[harmonic transition-state theory on RPBE//rev-vdW-DF2] the reaction CH3OH* → CH3* + OH* on Ru(0001) precovered with 3.1 Me-amd per nm², 1.59 nm² cell, Me-amd: N,N'-dimethylacetamidinate (remark: the barrier may be too low, as DFT didn't follow the whole path; the reactant is unbound in this method, so this means little): log10 of the forward rate constant in s⁻¹ (200 °C) = -10.2, log10 of the forward rate constant in s⁻¹ (300 °C) = -6.3, log10 of the forward rate constant in s⁻¹ (400 °C) = -3.5
[harmonic transition-state theory on optB88-vdW//rev-vdW-DF2] Cl elimination from adsorbed IrCl(CO)3 to adsorbed Ir(CO)3 on Si-terminated IrSi(011) (lattice axes b < a < c) carrying 19.1 Ir/nm², cell cross-section 1.57 nm^2 (remark: the same calculation in rev-vdW-DF2 missed its lab check on clean surfaces' barriers; an adsorbed state may be short-lived; it may split as it lands; may be too fast, as any rise to the separated fragments isn't counted): log10 of the forward rate constant in s⁻¹ (200 °C) = 10.0, log10 of the forward rate constant in s⁻¹ (300 °C) = 10.3, log10 of the forward rate constant in s⁻¹ (400 °C) = 10.5
[harmonic transition-state theory on RPBE//rev-vdW-DF2] dissociation of adsorbed N2O into adsorbed NO and N on Cl-precovered Mo(110) (8.9 Cl atoms per nm²), cell cross-section 1.12 nm^2 (remark: the layer rearranges into a higher form than its reference, and a lower one may exist; an adsorbed state may be short-lived; the reactant is unbound in this method, so this means little): log10 of the forward rate constant in s⁻¹ (200 °C) = 9.3, log10 of the forward rate constant in s⁻¹ (300 °C) = 10.0, log10 of the forward rate constant in s⁻¹ (400 °C) = 10.5
[harmonic transition-state theory on RPBE//rev-vdW-DF2] Co(CH2CHCH2)(CO)3* → Co(CH2CHCH)(CO)3* + H* elementary reaction on Si-terminated CoSi2 ((111) facet) with an H precoverage of 8.1 per nm², cell cross-section 1.49 nm^2 (remark: the layer has a lower arrangement that the search missed; the barrier may be far too high, as the path may not begin at the reactant's lowest pose; may be too fast, as any rise to the separated fragments isn't counted; the reactant is unbound in this method, so this means little): log10 of the forward rate constant in s⁻¹ (200 °C) = 6.2, log10 of the forward rate constant in s⁻¹ (300 °C) = 7.6, log10 of the forward rate constant in s⁻¹ (400 °C) = 8.5